DFT (PBEsol) predicts that P at the Σ9 (221)[1-10] symmetric tilt grain boundary in fcc Cu (one solute atom per 0.77 nm²) (remark: the same calculation in r2SCAN missed its lab check) has a lowest segregation energy, referenced to a substitutional site in bulk Cu (negative values favour segregation) of -0.58 eV.